First-principles data

- rhombohedral CrAlF6 (R-3): r2SCAN+rVV10 electron band mass 2.64 m₀
- trigonal PbSn2Se2Te (P3m1): PBEsol electron band mass 0.17 m₀
- tetragonal ZnAlGaSiAs4 (I-4): TASK electron band mass 0.35 m₀
- orthorhombic Mg2Cd3STe4 (Imm2): r2SCAN electron band mass 0.16 m₀